Simulation summary

* Er3Si5 on Si(001): r2SCAN with HSE06 band edges (remark: 4f levels left out) n-type barrier height 0.174 eV, p-type barrier height 0.945 eV
* fcc gold(111) contact on monoclinic Al2Ge2O7(110), lattice match 3: r2SCAN+rVV10 with HSE06 band edges (remark: this method failed a lab check: a barrier's change between two metals on one substrate) n-type barrier height 3.51 eV, p-type barrier height 2.15 eV
* P63/mmc Ru2B3(10-12) on I4/mmm Rb2HgO2(110): r2SCAN+rVV10 with HSE06 band edges (remark: this method failed a lab check: a barrier's change between two metals on one substrate) n-type barrier height 1.32 eV, p-type barrier height 2.07 eV
* hexagonal Pt2B(10-10) contact on cubic zinc selenide (110), lattice match 2: r2SCAN+rVV10 with HSE06 band edges (remark: this method failed a lab check: a barrier's change between two metals on one substrate) n-type barrier height 1.08 eV, p-type barrier height 1.26 eV
* β-W(100) contact on tetragonal Zr3GeO8(001): r2SCAN+rVV10 with HSE06 band edges (remark: this method failed a lab check: a barrier's change between two metals on one substrate) n-type barrier height 1.19 eV, p-type barrier height 4.53 eV
* orthorhombic scandium digermanide (010) contact on hexagonal beryllium oxide (10-10): r2SCAN+rVV10 with HSE06 band edges (remark: this method failed a lab check: a barrier's change between two metals on one substrate) n-type barrier height 3.97 eV, p-type barrier height 5.63 eV
* Ru on Ga2AsSb(110): r2SCAN with HSE06 band edges (remark: this method failed a lab check: a barrier's change between two contacts on one III–V crystal; this method failed a lab check: a barrier's change between two nitrides or other such compounds on Si or Ge) n-type barrier height -0.0449 eV, p-type barrier height 0.457 eV
* rhombohedral trinickel diselenide (11-20) contact on orthorhombic BaPdS2(110): r2SCAN+rVV10 with HSE06 band edges (remark: this method failed a lab check: a barrier's change between two metals on one substrate) n-type barrier height 0.168 eV, p-type barrier height 1.03 eV
* cubic YMg(100) contact on tetragonal BST50(110) [perovskite (100)]: r2SCAN+rVV10 with HSE06 band edges (remark: this method failed a lab check: a barrier's change between two metals on one substrate) n-type barrier height 0.0168 eV, p-type barrier height 3.29 eV
* tantalum nitride (11-20) [P-62m] contact on orthorhombic barium germanate (001): r2SCAN+rVV10 with HSE06 band edges (remark: this method failed a lab check: a barrier's change between two metals on one substrate) n-type barrier height 1.80 eV, p-type barrier height 3.71 eV
* hexagonal carbon(0001) contact on orthorhombic phosphorus(010): r2SCAN+rVV10 with HSE06 band edges (remark: this method failed a lab check: a barrier's change between two metals on one substrate) n-type barrier height 0.300 eV, p-type barrier height 0.0929 eV
* hexagonal tungsten mononitride (0001) contact on ferroelectric orthorhombic zirconia(210): r2SCAN+rVV10 with HSE06 band edges (remark: this method failed a lab check: a barrier's change between two metals on one substrate) n-type barrier height 1.71 eV, p-type barrier height 3.79 eV
* cubic titanium carbide (100) contact on cubic ScAuSn(100): r2SCAN+rVV10 with HSE06 band edges (remark: this method failed a lab check: a barrier's change between two metals on one substrate) n-type barrier height 0.361 eV, p-type barrier height -0.205 eV
* Mo3Si on ZnTe(110): r2SCAN with HSE06 band edges (remark: this method failed a lab check: a barrier's change between two contacts on one III–V crystal; this method failed a lab check: a barrier's change between two nitrides or other such compounds on Si or Ge) n-type barrier height 0.984 eV, p-type barrier height 0.975 eV
* orthorhombic LaRh(010) contact on cubic lithium sulfide (111): r2SCAN+rVV10 with HSE06 band edges (remark: this method failed a lab check: a barrier's change between two metals on one substrate) n-type barrier height 0.858 eV, p-type barrier height 3.47 eV
* fcc platinum(100) contact on orthorhombic InGaN2(110) [wurtzite (10-10)], lattice match 4: r2SCAN+rVV10 with HSE06 band edges (remark: this method failed a lab check: a barrier's change between two metals on one substrate) n-type barrier height 0.457 eV, p-type barrier height 1.14 eV
* gallium phosphide (100) contacted by nickel monosilicide: r2SCAN with HSE06 band edges (remark: this method failed a lab check: a barrier's change between two contacts on one III–V crystal; this method failed a lab check: a barrier's change between two nitrides or other such compounds on Si or Ge) n-type barrier height 1.18 eV, p-type barrier height 1.06 eV
* fcc silver(111) contact on orthorhombic dicalcium stannide (001): r2SCAN+rVV10 with HSE06 band edges (remark: this method failed a lab check: a barrier's change between two metals on one substrate) n-type barrier height 0.478 eV, p-type barrier height -0.0987 eV
* monoclinic molybdenum dioxide (10-1) contact on rhombohedral KErS2(10-14): r2SCAN+rVV10 with HSE06 band edges (remark: this method failed a lab check: a barrier's change between two metals on one substrate; 4f levels left out) n-type barrier height 2.23 eV, p-type barrier height 0.969 eV
* interface between ruthenium(0001) and gallium oxide (0001) (corundum type): r2SCAN+rVV10 with HSE06 band edges n-type barrier height 1.53 eV
* gallium arsenide (110) contacted by diplatinum silicide: r2SCAN with HSE06 band edges (remark: this method failed a lab check: a barrier's change between two contacts on one III–V crystal; this method failed a lab check: a barrier's change between two nitrides or other such compounds on Si or Ge) n-type barrier height 0.732 eV, p-type barrier height 0.493 eV
* Fm-3m Al(100) on P4/nmm BaHCl(001): r2SCAN+rVV10 with HSE06 band edges (remark: this method failed a lab check: a barrier's change between two metals on one substrate) n-type barrier height 2.04 eV, p-type barrier height 2.39 eV
* TiAl(101) on MgF2(100) (rutile structure): r2SCAN+rVV10 with HSE06 band edges n-type barrier height 2.22 eV
* trigonal platinum diselenide (0001) contact on phase III potassium nitrate (11-20): r2SCAN+rVV10 with HSE06 band edges (remark: this method failed a lab check: a barrier's change between two metals on one substrate) n-type barrier height 2.25 eV, p-type barrier height 2.80 eV
* P6/mmm TaB2(10-11) on R-3m Sr2NI(10-14), fit 2: r2SCAN+rVV10 with HSE06 band edges (remark: this method failed a lab check: a barrier's change between two metals on one substrate) n-type barrier height 1.54 eV, p-type barrier height 1.26 eV
* Fm-3m Au(110) on P21/c TlAsS2(10-1), fit 3: r2SCAN+rVV10 with HSE06 band edges (remark: this method failed a lab check: a barrier's change between two metals on one substrate) n-type barrier height 0.749 eV, p-type barrier height 1.41 eV
* cubic Laves phase PrPt2(100) contact on stannite silver zinc tin sulfide (001): r2SCAN+rVV10 with HSE06 band edges (remark: this method failed a lab check: a barrier's change between two metals on one substrate; 4f levels left out) n-type barrier height 0.259 eV, p-type barrier height 1.07 eV
* hexagonal yttrium diboride (11-20) contact on orthorhombic germanium selenide (100): r2SCAN+rVV10 with HSE06 band edges (remark: this method failed a lab check: a barrier's change between two metals on one substrate) n-type barrier height 0.642 eV, p-type barrier height 0.690 eV
* zinc telluride (001) contacted by ytterbium: r2SCAN with HSE06 band edges (remark: this method failed a lab check: a barrier's change between two contacts on one III–V crystal; this method failed a lab check: a barrier's change between two nitrides or other such compounds on Si or Ge) n-type barrier height 0.117 eV, p-type barrier height 1.84 eV
* AlB2-type ytterbium disilicide (11-21) contact on tetragonal Ga2AsP(100) [zincblende (110)], lattice match 2: r2SCAN+rVV10 with HSE06 band edges (remark: this method failed a lab check: a barrier's change between two metals on one substrate) n-type barrier height 0.987 eV, p-type barrier height 0.773 eV
* interface between lithium(110) and rock salt-structured strontium oxide (001): r2SCAN+rVV10 with HSE06 band edges n-type barrier height 0.773 eV
* cubic ZrRu(110) contact on hexagonal boron nitride (0001): r2SCAN+rVV10 with HSE06 band edges (remark: this method failed a lab check: a barrier's change between two metals on one substrate) n-type barrier height 1.96 eV, p-type barrier height 3.55 eV